Calculated properties

| formula | space group | theory | remark | formation energy [eV per atom] |
|---|---|---|---|---|
| W$_2$VSnS$_8$ | No. 44 | rVV10 | - | -0.65 |
| FePt4PdP | P4/mmm | N12 | doubtful: it includes the strain energy of another functional's geometry | -0.33 |
| Fe5GaSn2 | P4/mmm | r²SCAN | doubtful | 0.20 |
| MgGaAlSe$_3$Te | No. 1 | r²SCAN | - | -0.94 |
| Pd$_3$Ge | No. 59 | vdW-DF | doubtful: it includes the strain energy of another functional's geometry | -0.19 |
| HfW$_2$C$_2$ | No. 166 | MACE-MPA-0 (machine-learned potential) | - | -0.45 |
| LiZnSeH | No. 166 | LDA | doubtful: it relaxed to a cell whose proportions differ from the given one's by over 8% | -0.60 |
| CsTlZn2P2 | P-3m1 | PET-OMat-S (machine-learned potential) | - | -0.26 |
| MoWC$_2$ | No. 187 | r²SCAN | - | -0.22 |
| YbCd$_2$P$_2$ | No. 164 | r²SCAN | - | -0.72 |
| KCrOsO$_6$ | No. 149 | r²SCAN | - | -1.54 |
| CaCoNiSi$_2$ | No. 82 | LDA | doubtful: it includes the strain energy of another functional's geometry | -0.71 |
| Ag$_2$CuSbS$_4$ | No. 121 | r²SCAN | - | -0.21 |
| Ba$_4$SnBr$_{10}$ | No. 87 | LDA | doubtful: it includes the strain energy of another functional's geometry | -2.22 |
| PbSiCl$_6$ | No. 225 | GGA-PBEsol | - | -0.99 |
| Hf2ZrS3Se3 | Cm | MACE-MPA-0+D3(BJ) (machine-learned potential) | - | -1.53 |